Ag1 Ca2 In1 Te4 (#121) by DFT (LDA) => elastic tensor component C44 -3.04 GPa
Hf3Te2 (I4/mmm) by rev-vdW-DF2 => min. optical phonon freq. at Γ (imag. as negative) 61.80 cm^-1
ZrFe2Ga (Fm-3m) by DFT-r2SCAN => DOS within ~0.2 eV of E_F 0.839 states/eV per atom, Fermi velocity averaged over the Fermi surface 2.501 10⁵ m/s, near-E_F spin polarization -49.59 %, largest atomic spin magnetic moment 2.803 μ_B
barium metasilicate (BaSiO3) (#166), ε_biax = -1.2% in the (11-20) plane by DFT-r2SCAN (remark: without LO-TO splitting) => highest optical phonon frequency at Γ 823 cm^-1
Ti3AuN (Pm-3m) by HISS (remark: doubtful) => volume 14 A^3/atom
WCuNi2 (I-4m2) by DFT-r2SCAN => basal-plane ρλ 8.118 10⁻¹⁶ Ω m², c-axis resistivity–mean free path product 28.25 10⁻¹⁶ Ω m²
Rh (P63/mmc), -2% biaxial strain in the (0001) plane by DFT (LDA) (remark: doubtful) => Fermi velocity averaged over the Fermi surface 4.575 10⁵ m/s
Hg5 Se2 Te3 (#160), -0.75% [1-100] uniaxial strain by DFT-PBEsol => min. optical phonon freq. at Γ (imag. as negative) 15.93 cm^-1
H6 Lu1 Rb1 Ru1 (#216) by DFT-HSE06 => calculated bandgap 3.5 eV
C1 Si1 V2 (#31) by DFT-HSE06 => enthalpy of formation -0.4 eV per atom
N2 Ta1 W1 (#36) by AM05 => DOS within ~0.2 eV of E_F 0.405 states/eV per atom
Mg2 Si2 Y1 (#123), ε_biax = -0.8% in the (001) plane by DFT-r2SCAN => lattice strain perpendicular to the (001) planes 0.243 %